Calculations on the reaction LaCl2I(g) → LaCl2(g) + I(g) with PBE0-D3(BJ)//ωB97X-D3(BJ) (remark: not checked against measurements; includes a large, rough spin-orbit shift) yield a bond dissociation energy at 0 K of 3.84 eV.
With r2SCAN with semicore states, we obtain for a Ga atom (bonded to 4 O at 1.80 to 1.89 Å) in amorphous In-Ga-Zn oxide (In:Ga:Zn = 2:2:1) (defect-free, quenched sample 7) (remark: such values missed their lab check; a learned potential made the glass) a gallium-71 quadrupolar coupling C_Q of -15.1 MHz.
With ωB97M-V/SMD//B3LYP-D4, we obtain for the aqueous etch step in which HF breaks the Si-O bond of the Ga-silicate cluster Si(OH)3-OGa(OH)2(H2O) (plus 3 explicit H2O, etchant conc. 1 M, proceeding associatively) (remark: this method missed its lab check; the change with temperature is unreliable; the metal has fewer neighbors than in many solids, so may react far more easily than its film; the metal may hold too few waters; forms with a further bridge, which can be much lower, were left out) a free energy of activation ΔG_act (80 °C, max. rise from reactants or any prior minimum) of 55.0 kJ/mol and a log10 of the Eyring rate constant per bond (s⁻¹) at 80 °C and 1 M etchant of 4.7.
With PBEsol, we obtain for Ruddlesden-Popper Sr2TiO4 with 2 K for Sr and 2 Ta for Ti in 4 formula units (lowest arrangement found, stress-free, space group Cm, the ideal Ruddlesden-Popper cell's axes a ≤ b, single domain at 0 K and fixed strain) (remark: the same calculation in r2SCAN+rVV10 missed its lab check; a very soft mode makes the permittivity uncertain along one axis; functionals disagree on whether it's polar; the cell is polar, so this may be a frozen ferroelectric's response; its symmetry isn't settled) a lowest eigenvalue of ε(0) of 14.5, an intermediate principal value of the static permittivity tensor of 166 and a max. principal static k-value of 445.
With rev-vdW-DF2//r2SCAN+rVV10, we obtain for the reaction BH3(g) → BH2* + H* (dissociative adsorption; BH2 goes to the Si atom and H to the Ge atom) at the two atoms of one dimer (bare Si and bare Ge) on clean (2×1)-reconstructed Si0.5Ge0.5(001) under −2.0% epitaxial strain, matched to Si (2.36 nm² surface cell) (remark: r2SCAN+rVV10 missed its lab check on barriers; one random arrangement of the alloy) an E_a from the adsorbed state of 0.11 eV, a saddle-point energy relative to the separated reactants of -1.44 eV and an activation energy for the back reaction of 0.08 eV.
With transition-state theory on optB88-vdW//r2SCAN+rVV10 (no better than guessing on published processes), we obtain for the initial uptake of RuO4 after the inhibitor pyrrole (100 Pa; a layer with a one-molecule gap in each cell wherever it stays) on clean Cu(111) vs. amorphous SiO2 with 4.1 OH/nm² (precursor gas at 10 Pa) (remark: r2SCAN+rVV10 missed its lab check on sticking probabilities; first steps on ideal surfaces, not a film's selectivity; one patch of a glass that a learned potential made; the limits are for a further step that takes 1 s or no time; the slab has a lower form; this approach missed its lab check on selectivity; uptake on Cu(111) is rough; uptake on SiO2 is rough) a lower limit of log10 of the uptake-rate ratio Cu(111)/SiO2 at 150 °C of 10.1, a lower limit of log10 of the uptake-rate ratio Cu(111)/SiO2 at 250 °C of 9.0, a lower limit of log10 of the uptake-rate ratio Cu(111)/SiO2 at 350 °C of 8.2, an orders of magnitude by which uptake on Cu(111) is faster than on SiO2 at 150 °C, upper limit of 22.2, an orders of magnitude by which uptake on Cu(111) is faster than on SiO2 at 250 °C, upper limit of 21.1 and an orders of magnitude by which uptake on Cu(111) is faster than on SiO2 at 350 °C, upper limit of 20.3.
Calculations on P on Si's site in Si2N2O (space group Cmc21) (charge -1, atom: O with 1 P at 1.61 Å and 1 Si at 1.65 Å, 1.6 Å from the defect) with r²SCAN yield a ground-state partial charge on oxygen from Bader analysis of -1.59 e and a shift in the QTAIM atomic charge of O from its value in the defect-free crystal of 0.05 e.
With LAK on r2SCAN geometries, we obtain for an In atom (neighbours O at 2.14, 2.18, 2.22, 2.23, 2.27 and 2.51 Å; nearest metal Ga at 2.97 Å; 5.29 Å from the defect) at an O vacancy (charge +1; the missing O was bonded to 1 Ga and 2 Zn; nearest metals Ga at 1.8 Å, Zn at 2.0 Å, Zn at 2.2 Å, Zn at 3.0 Å and Ga at 3.6 Å) in low-density amorphous InGaZnO4 (5.24 g/cm³) (remark: a learned potential made the glass; this form is never the stable one in HSE06) a spin-up minus spin-down s-electron count in the atomic PAW sphere of 0.002 electrons, a p component of the local spin magnetization in the PAW sphere of 0.000 electrons and a d spin density integrated over the atom's PAW sphere of 0.000 electrons.
Calculations on a freestanding (111)-oriented film of cubic HfO2 (P-43m, 5 cation layers thick) (at -1.5% biaxial strain, bare, held to its symmetry) with r2SCAN+rVV10 (remark: not checked against measurements; keeps its phase only while its symmetry is held) yield a ⟨d_M–O⟩ for μ_3-O at the negative polar surface of 2.19 Å, a ⟨q_Bader⟩ of O bound to 3 cations at the P− face of -1.34 e, a ⟨d_M–O⟩ for μ_4-O at the negative polar surface of 2.17 Å and a ⟨q_Bader⟩ of O bound to 4 cations at the P− face of -1.34 e.
Calculations on the gas-phase dissociation BH3(thf)⁺ → BH2(thf)⁺ + H (thf: tetrahydrofuran) with ωB97M-V//ωB97X-D3(BJ) (remark: not checked against measurements) yield an energy change on dissociation at 0 K of 0.38 eV.
With r2SCAN+rVV10 on rev-vdW-DF2 geometries, we obtain for an ordered monolayer of the alkyne C12H5F17 (R-C≡CH → RCC* + ½ H2, R = 1H,1H,2H,2H-perfluorodecyl) on clean W(110) single-crystal surface (remark: not checked against measurements; a small difference, which magnifies errors) a grafting energy per additional molecule between grafting densities of 2.36 and 2.83 nm⁻² (negative = favourable) of -4.6 eV and a grafting energy per additional molecule between grafting densities of 2.83 and 3.54 nm⁻² (negative = favourable) of -5.9 eV.
Calculations on thermal ALD of Mo on Mo(110) from MoO2Cl2, then N2H4 (doses: 10 Pa for 2 s then 100 Pa for 10 s, with 5 s purges) with a mean-field microkinetic model on r2SCAN+rVV10//rev-vdW-DF2 (worse than guessing on published processes) (remark: this model missed its lab check; saturation is unsure, as dense layers rebuild the surface; no growth of Mo, with solid MoN favoured; that may be false, as this functional puts deposition too far uphill) yield a net growth per cycle (GPC) of Mo at 200 °C of 0.00 atoms/nm², a net growth per cycle (GPC) of Mo at 300 °C of 0.00 atoms/nm² and a net growth per cycle (GPC) of Mo at 400 °C of 0.00 atoms/nm².